Computed values

ωB97M-V//ωB97X-D3(BJ) predicts that the gas-phase electron-impact dissociative ionization Ni(PF3)4 + e⁻ → PF3⁺ + Ni(PF3)3 + 2e⁻ (remark: not checked against measurements) has a thermochemical reaction threshold ΔE(0 K) of 12.85 eV.
PBE0-D3(BJ)//ωB97X-D3(BJ) gives the gas-phase electron-impact dissociative ionization SiH(SH) + e⁻ → SH⁺ + SiH + 2e⁻ (remark: not checked against measurements) a thermochemical reaction threshold ΔE(0 K) of 14.17 eV.
B2GP-PLYP-D3(BJ)//ωB97X-D3(BJ) predicts that the gas-phase ion-pair formation e⁻ + nPrOH → CH3CH2CHOH⁺ + H⁻ + e⁻ (parent molecule: 1-propanol) (remark: not checked against measurements) has a thermochemical reaction threshold ΔE(0 K) of 9.92 eV.
B2GP-PLYP-D3(BJ)//ωB97X-D3(BJ) gives dissociative electron attachment to gas-phase SiCl2Br yielding Cl⁻ and SiClBr (remark: not checked against measurements) a thermochemical reaction threshold ΔE(0 K) of -0.66 eV.
r²SCAN-D4//ωB97X-D3(BJ) predicts that the gas-phase dissociative ionization e⁻ + CHF=CF → C2F2⁺ + H + 2 e⁻ (parent molecule: 1,2-difluorovinyl radical) (remark: not checked against measurements) has a thermochemical reaction threshold ΔE(0 K) of 13.66 eV.
r²SCAN-D4//ωB97X-D3(BJ) predicts that the gas-phase dissociative ionization e⁻ + RhCp(CO)(NCMe) → Rh(CO)(NCMe)⁺ + Cp + 2 e⁻ (NCMe: acetonitrile) (remark: not checked against measurements; a ground state's spin is unsure) has a thermochemical reaction threshold ΔE(0 K) of 9.86 eV.
B2GP-PLYP-D3(BJ)//ωB97X-D3(BJ) predicts that dissociative electron attachment to gas-phase GeH3 yielding H⁻ and GeH2 (remark: not checked against measurements) has a thermochemical reaction threshold ΔE(0 K) of 1.90 eV.
ωB97M-V//ωB97X-D3(BJ) gives the ionizing electron–Sn(SiH3)3 collision yielding a rearranged Sn(SiH3)2 cation, neutral SiH3 and 2 free electrons in the gas phase (remark: not checked against measurements) a thermochemical reaction threshold ΔE(0 K) of 9.37 eV.
PBE0-D3(BJ)//ωB97X-D3(BJ) gives the gas-phase ion-pair formation e⁻ + Ir(cod) → Ir⁻ + cod⁺ + e⁻ (cod: 1,5-cyclooctadiene) (remark: not checked against measurements) a thermochemical reaction threshold ΔE(0 K) of 10.23 eV.
CCSD(T)//ωB97X-D3(BJ) gives the gas-phase dissociative ionization e⁻ + Al(NMe2)2 → Al(NMe2)⁺ + NMe2 + 2 e⁻ (remark: not checked against measurements) a thermochemical reaction threshold ΔE(0 K) of 9.92 eV.
B2GP-PLYP-D3(BJ)//ωB97X-D3(BJ) gives the gas-phase ion-pair formation e⁻ + ClNO2 → NO2⁺ + Cl⁻ + e⁻ (remark: not checked against measurements) a thermochemical reaction threshold ΔE(0 K) of 7.33 eV.
B2GP-PLYP-D3(BJ)//ωB97X-D3(BJ) predicts that the formation of the RhI⁺/I⁻ ion pair in electron collisions with free RhI2 molecules (remark: not checked against measurements; a ground state's spin is unsure) has a thermochemical reaction threshold ΔE(0 K) of 7.22 eV.
ωB97M-V//ωB97X-D3(BJ) gives the gas-phase dissociative electron attachment e⁻ + InCl(NH2)2 → In(NH2)2 + Cl⁻ (remark: not checked against measurements) a thermochemical reaction threshold ΔE(0 K) of 0.50 eV.
ωB97M-V//ωB97X-D3(BJ) predicts that dissociative ionization of gas-phase AsHBr by electron impact to give AsH⁺ + Br + 2e⁻ (remark: not checked against measurements) has a thermochemical reaction threshold ΔE(0 K) of 11.98 eV.
CCSD(T)//ωB97X-D3(BJ) predicts that the gas-phase reaction e + C3F6 → CF3CCF2 + F⁺ + 2e (parent molecule: hexafluoropropene) has a thermochemical reaction threshold ΔE(0 K) of 22.43 eV.
PBE0-D3(BJ)//ωB97X-D3(BJ) predicts that the gas-phase ion-pair formation e⁻ + Si(OMe)(OEt) → Si(OMe)⁺ + OEt⁻ + e⁻ (remark: not checked against measurements) has a thermochemical reaction threshold ΔE(0 K) of 9.39 eV.
r²SCAN-D4//ωB97X-D3(BJ) predicts that the gas-phase dissociative electron attachment e⁻ + YCl3(SMe2) → YCl3⁻ + Me2S (remark: not checked against measurements) has a thermochemical reaction threshold ΔE(0 K) of -0.31 eV.
ωB97M-V//ωB97X-D3(BJ) gives the gas-phase dissociative electron attachment e⁻ + n-C3F7OCF=CF2 → CF2OCFCF2⁻ + C2F5 (parent molecule: perfluoro(propyl vinyl ether)) (remark: not checked against measurements) a thermochemical reaction threshold ΔE(0 K) of 1.70 eV.
ωB97M-V//ωB97X-D3(BJ) predicts that the gas-phase dissociative electron attachment e⁻ + Mo(NtBu)H → Mo(NtBu) + H⁻ (remark: not checked against measurements; a ground state's spin is unsure) has a thermochemical reaction threshold ΔE(0 K) of 2.25 eV.
PBE0-D3(BJ)//ωB97X-D3(BJ) predicts that the formation of the WH2Cl⁺/Cl⁻ ion pair in electron collisions with free WH2Cl2 molecules (remark: not checked against measurements) has a thermochemical reaction threshold ΔE(0 K) of 9.35 eV.
B2GP-PLYP-D3(BJ)//ωB97X-D3(BJ) gives the electron-impact fragmentation of H2SO4 gas into the positive ion SO2(OH)⁺ and the negative ion OH⁻ (parent molecule: sulfuric acid) (remark: not checked against measurements) a thermochemical reaction threshold ΔE(0 K) of 11.55 eV.
ωB97M-V//ωB97X-D3(BJ) gives dissociative electron attachment to gas-phase Ir(CO)(NO) forming NO⁻ and Ir(CO) (remark: not checked against measurements; unsure, as CCSD(T) disagrees) a thermochemical reaction threshold ΔE(0 K) of 1.93 eV.
B2GP-PLYP-D3(BJ)//ωB97X-D3(BJ) predicts that the gas-phase dissociative electron attachment e⁻ + HiPr-amd → CH3CHNC(CH3)NHCH(CH3)2⁻ + CH3 (parent molecule: N,N'-diisopropylacetamidine) (remark: not checked against measurements) has a thermochemical reaction threshold ΔE(0 K) of 3.08 eV.
ωB97M-V//ωB97X-D3(BJ) predicts that the gas-phase dissociative electron attachment e⁻ + BuPO3H2 → CH2CH2P(O)(OH)2⁻ (rearranged) + C2H5 (parent molecule: butylphosphonic acid) (remark: not checked against measurements) has a thermochemical reaction threshold ΔE(0 K) of 0.32 eV.
CCSD(T)//ωB97X-D3(BJ) gives the gas-phase dissociative ionization e⁻ + PH2(OSiMe3) → PH(OSiMe3)⁺ + H + 2 e⁻ (remark: not checked against measurements) a thermochemical reaction threshold ΔE(0 K) of 10.68 eV.
r²SCAN-D4//ωB97X-D3(BJ) gives the gas-phase ion-pair formation e⁻ + BMe3(NCMe) → BMe2(NCMe)⁺ + CH3⁻ + e⁻ (NCMe: acetonitrile) (remark: not checked against measurements) a thermochemical reaction threshold ΔE(0 K) of 8.27 eV.
CCSD(T)//ωB97X-D3(BJ) gives the gas-phase dissociative electron attachment e⁻ + Ir(OMe)2 → Ir(OMe)⁻ + OCH3 (remark: not checked against measurements; a ground state's spin is unsure) a thermochemical reaction threshold ΔE(0 K) of 2.29 eV.
PBE0-D3(BJ)//ωB97X-D3(BJ) predicts that dissociative electron attachment to gas-phase SiHFBr yielding SiFBr⁻ + H (remark: not checked against measurements) has a thermochemical reaction threshold ΔE(0 K) of 0.90 eV.
r²SCAN-D4//ωB97X-D3(BJ) predicts that dissociative electron attachment to gas-phase TiF3Cl yielding TiF2Cl⁻ + F (remark: not checked against measurements; a ground state's spin is unsure) has a thermochemical reaction threshold ΔE(0 K) of 4.67 eV.
r²SCAN-D4//ωB97X-D3(BJ) gives the gas-phase dissociative electron attachment e⁻ + Co(CO)2 → Co(CO)⁻ + CO (remark: not checked against measurements; the double hybrid and the other functionals disagree) a thermochemical reaction threshold ΔE(0 K) of 1.05 eV.
CCSD(T)//ωB97X-D3(BJ) gives the gas-phase dissociative ionization e⁻ + AlF3(OMe2) → AlF2(OMe2) + F⁺ + 2 e⁻ (remark: not checked against measurements) a thermochemical reaction threshold ΔE(0 K) of 24.52 eV.
B2GP-PLYP-D3(BJ)//ωB97X-D3(BJ) gives dissociative electron attachment to gas-phase SbH2Br yielding SbHBr⁻ + H (remark: not checked against measurements) a thermochemical reaction threshold ΔE(0 K) of 0.95 eV.